Computed values

[DFT (r2SCAN)] CrMg2N3 [C2/c]: Cr-site bond length averaged over the 5 nearest neighbours = 1.915 Å